Simulation summary

Q: What does a mean-field microkinetic model on RPBE//rev-vdW-DF2 (worse than guessing on published processes) give for two-step rhodium thermal ALD on a Rh(111) substrate with a Rh(hfacac)(CO)2–N2H4 pulse sequence (doses: 10 Pa for 2 s then 100 Pa for 10 s, with 5 s purges, hfac: hexafluoroacetylacetonate) (remark: this model missed its lab check; the model has no sink for the precursor's carbon, so any that stays limits growth; no sign that the precursor is stable)?
A: The high-temperature end of the ALD window for a scan from 50 to 400 °C is 400 °C.

Q: What does r²SCAN give for helium trapped by the ruthenium vacancy in ruthenium monoaluminide in Pm-3m, cubic (He coordinated by 8 Al and 6 Ru)?
A: The QTAIM atomic charge q(He) is -0.12 e and the QTAIM atomic basin volume of He is 5.7 Å3.

Q: What does r2SCAN+rVV10 give for Ta(NMe2)5 adsorbed on TiN(111), with a full layer of NH in the places of the next N (adsorbed as the whole molecule, 0.68 per square nanometre) (remark: an idealized termination)?
A: The surface distortion energy is 0.01 eV, the adsorbate strain energy (distortion/interaction analysis) is 0.06 eV, the E_int between the deformed adsorbate and surface is -0.91 eV and the dispersion component of the adsorption energy from the nonlocal correlation functional is -0.73 eV.

Q: What does LDA give for polar orthorhombic (Pca21) ZrO2 with Lu on 6.25% of the cation sites and compensating vacancies on 1.56% of the O sites ((001) film at +2% biaxial strain, one quasi-random Zr30Lu2O63 cell) (remark: not checked against measurements)?
A: The average clamped static dielectric constant is 26.3, the εzz^S (static, z along the film normal) is 27.3, the mean high-frequency relative permittivity is 5.41, the static dielectric constant along the long a axis at fixed strain is 22.4, the b-axis static k value at fixed strain is 29.2 and the ε33^S (static, polar axis c) is 27.3.

Task: estimate the HSE result for wurtzite Al0.67Sc0.33N with La on 12.5% of the cation sites (stress-free, one quasi-random Al26Sc16La6N48 cell) (remark: this method missed its lab check).
Answer: computed bandgap energy (counting any defect levels) 3.66 eV

Task: estimate the PBEsol (partly with r2SCAN force constants) + T-matrix and Boltzmann transport result for the Ru_Si defect in 4H-carborundum (4H, Si(h) site, neutral defects at 1×10²⁰ cm⁻³, 300 K, RTA) (remark: the same calculation in r2SCAN missed its lab check; from a small supercell, whose images affect the defect strongly).
Answer: frequency below which phonons carry 50% of the heat 2.6 THz and mean free path below which phonons carry 50% of the heat 790 nm

Q: What does ωB97M-V//r2SCAN+rVV10 give for the reaction Mo(NMe2)3* + H2 → MoH(NMe2)2* + HNMe2 on amorphous Al2O3 surface with 7.2 OH groups per nm² after tetrakis(dimethylamido)molybdenum reacts with O-H* to form O-Mo(NMe2)3* and release dimethylamine (supercell area of 1.11 nm²) (remark: not checked against measurements; a spin crossing wasn't calculated; a structure isn't fully relaxed; its electronic state is in doubt; one patch of a glass that a learned potential made; the path was followed in a higher electronic state; the precursor's own reaction is doubtful; the slab has a lower form)?
A: The activation barrier from the adsorbed state is 0.96 eV.

Q: What does HSE06 (partly with r2SCAN force constants) + T-matrix and Boltzmann transport give for the La_In defect in IGZO in R3m, rhombohedral (BTE-RTA at 300 K, ordered configuration, neutral defect density 1 × 10^20 cm^-3) (remark: the same calculation in r2SCAN missed its lab check; the real, disordered material conducts heat much less well)?
A: The frequency below which phonons carry 50% of the heat is 1.7 THz and the mean free path below which phonons carry 50% of the heat is 190 nm.